First-principles data

DFT (PBEsol) gives Ti3O (space group P6/mmm) an E_f of -1.44 eV atom⁻¹.
r2SCAN+U predicts that CoUO4 (space group Imma) has a net magnetization of 0.00 μB/atom.